Q: What does MACE-MPA-0 (machine-learned potential) give for the yttrium nickel tin germanide Y2Ni3SnGe4 (space group P-4m2, #115)?
A: The elastic stiffness constant C11 is 142.2 GPa, the elastic stiffness constant C12 is 60.83 GPa, the elastic stiffness constant C13 is 79.92 GPa, the elastic stiffness constant C33 is 176.2 GPa and the elastic stiffness constant C44 is -74.67 GPa.

Q: What does r2SCAN meta-GGA give for ordered Hf0.75Zr0.25PdGe (space group Pm, #6) (biaxially strained by +1% in the (001) plane)?
A: The cell length a is 6.731 Å, the unit-cell parameter b is 3.979 Å, the cell length c is 7.647 Å, the crystallographic density D_x is 10.89 g/cm3, the mean nearest-neighbour distance is 2.612 Å and the minimum first-shell distance around Hf is 2.772 Å.

Q: What does MACE-MPA-0 (machine-learned potential) give for the Ba-Sr-Zn-Bi compound BaSrZnBi2 (space group Cmc21, #36) (remark: without LO-TO splitting)?
A: The highest Γ-point phonon frequency is 130 1/cm.

Task: estimate the DFT (PBEsol) result for the rubidium sodium samarium chloride Rb2NaSmCl6 (space group Fm-3m, #225).
Answer: net spin moment 0.50 Bohr magnetons per atom

Task: estimate the PBEsol+DMFT result for the Ni-Cu compound Ni4Cu5 (space group I4/mmm, #139).
Answer: largest persistent d-electron local moment in the paramagnet 0.239 Bohr magnetons, maximum instantaneous local moment of a d shell 0.996 Bohr magnetons and quasi-particle mass in units of the bare band mass 1.897

Task: estimate the CAM-B3LYP result for the sodium platinum oxide Na2PtO3 (space group C2/m, #12).
Answer: calculated VBM–CBM gap 6.39 eV

Q: What does MACE-MPA-0 (machine-learned potential) give for the manganese carbide Mn2C (space group Pnnm, #58) ([010] axis strained uniaxially by +0.8%)?
A: The total energy per atom referenced to zero strain is 0.370 meV per atom and the σ (uniaxial, tension positive) is 1.561 GPa.

Task: estimate the HSE06 hybrid DFT result for calcite-type FeBO3 ([0001] axis strained uniaxially by +2%).
Answer: net spin moment 0.00 Bohr magnetons per atom

Task: estimate the DFT-LDA result for the tantalum titanium phosphide TaTi3P2 (space group I4mm, #107) (remark: doubtful: the average over energy may be far from the value at the Fermi level itself, and can even change the other way).
Answer: DOS within ~0.2 eV of E_F 0.614 states/eV per atom

Q: What does DFT (PBEsol) give for the Ta-Ru-Co-Cu compound TaRuCoCu (space group Pmmm, #47) (remark: without LO-TO splitting)?
A: The highest Γ-point phonon frequency is 270 1/cm.

Q: What does HLE17 give for AgRu2Al3In (space group Amm2)?
A: The DOS within ~0.4 eV of E_F is 0.401 states/eV per atom.

Task: estimate the r2SCAN meta-GGA result for the Ta-W compound TaW3 (space group Immm, #71).
Answer: DOS within ~0.2 eV of E_F 0.350 states/eV per atom and avg. Fermi velocity v_F 7.958 10⁵ m/s

Task: estimate the r2SCAN+D3(BJ) result for alpha-O (space group C2/m, #12) (C2/c symmetry prior to optimization).
Answer: max. atomic spin moment m_s 0.659 Bohr magnetons and total-energy difference E − E_C2/m -2.69 meV per atom

Q: What does HSE12s give for the molybdenum chromium tantalum nitride Mo2CrTaN4 (space group P-3m1, #164)?
A: The elastic stiffness constant C33 is 820.0 GPa, the elastic stiffness constant C44 is 231.6 GPa, the Poisson's ratio (Hill) is 0.220, the longitudinal sound velocity v_l (polycrystalline) is 8.121 km s⁻¹, the aggregate shear-wave velocity V_S is 4.868 km s⁻¹ and the Debye temperature from elastic wave velocities is 753.3 K.

Task: estimate the r2SCAN meta-GGA result for Ni2ZrTi (space group C2/m) (at 2.5 GPa).
Answer: distance from zirconium to the furthest atom in its first coordination sphere 2.681 Å and dilatation ΔV/V -1.591 %

Task: estimate the r2SCAN meta-GGA result for In4NAs2Sb (space group R3m, #160).
Answer: cell length a 4.192 Å, cell length c 41.91 Å, crystallographic density D_x 5.818 g/cm3, mean nearest-neighbour distance 2.488 Å, minimum first-shell distance around Sb 2.747 Å and distance from antimony to the furthest atom in its first coordination sphere 2.837 Å

Q: What does PET-OMat-S+D3(BJ) (machine-learned potential) give for SrAg2GeS4 (space group Pmn21) (+3% biaxial strain in the (100) plane) (remark: doubtful: it relaxed to a cell whose proportions differ from the given one's by over 8%)?
A: The total energy per atom referenced to zero strain is 3.947 meV per atom and the average in-plane stress (σ_xx + σ_yy)/2 (tensile > 0) is 0.787 GPa.

Q: What does DFT (PBEsol) give for Y4Ir7Si6 (space group Im-3m)?
A: The mean atomic volume is 16.2 Å³/atom.

Task: estimate the SevenNet-0 (machine-learned potential) result for Hf3Ni3Ge2Si (space group P-62m, #189) (biaxially strained by +1.2% in the (10-10) plane).
Answer: total energy per atom referenced to zero strain 2.405 meV per atom and average in-plane stress (σ_xx + σ_yy)/2 (tensile > 0) 2.148 GPa

Q: What does HSE06 hybrid DFT give for Ca3NiMnO6 (space group R-3c) (remark: not the ground state)?
A: The calculated VBM–CBM gap is 4.07 eV.

Q: What does r2SCAN meta-GGA give for the silver manganese tin sulfide Ag2MnSnS4 (space group I-4, #82)?
A: The mean atomic volume is 23.6 Å³/atom.

Task: estimate the rev-vdW-DF2 result for F (space group Fmmm) (at 2 GPa).
Answer: mean atomic volume 12.4 Å³/atom

Q: What does M11 give for the yttrium scandium aluminum nitride YScAl2N4 (space group I-4m2, #119)?
A: The calculated E_g (direct) is 7.145 eV.

Task: estimate the DFT-LDA result for the rhenium molybdenum telluride Re2MoTe6 (space group P-6m2, #187).
Answer: mean atomic volume 25.1 Å³/atom

Q: What does DFT-LDA give for the ruthenium silicide Ru3Si (space group Fm-3m, #225)?
A: The net spin moment is 0.27 Bohr magnetons per atom.

Task: estimate the MACE-MPA-0+D3(BJ) (machine-learned potential) result for Lu2SeO5 (space group Aem2, #39).
Answer: ΔH_f -2.86 eV per atom

Q: What does PET-OMat-S (machine-learned potential) give for the hafnium palladium nickel silicide HfPdNi2Si4 (space group Pm, #6) ([001] axis strained uniaxially by +1.2%)?
A: The mean atomic volume is 14.0 Å³/atom.

Q: What does r2SCAN+D3(BJ) give for TiPt4S4Se6 (space group P3m1, #156)?
A: The mean atomic volume is 20.4 Å³/atom.

Q: What does MACE-MPA-0 (machine-learned potential) give for Ag3CuAl6 (space group P3m1)?
A: The ΔH_f is -0.01 eV per atom.

Task: estimate the r2SCAN+D3(BJ) result for C12H8N2Te4 (space group P-1, #2) (biaxially strained by +2% in the (001) plane).
Answer: distance from tellurium to the furthest atom in its first coordination sphere 2.066 Å and lattice strain perpendicular to the (001) planes -3.262 %

Task: estimate the HSE06 hybrid DFT result for the Ag-Pd-Sn compound Ag5Pd5Sn2 (space group Pmmm, #47).
Answer: calculated VBM–CBM gap 0.00 eV

Task: estimate the DFT (PBEsol) result for Sc2FeGa4Sn2 (space group I4/mmm).
Answer: ΔH_f -0.48 eV per atom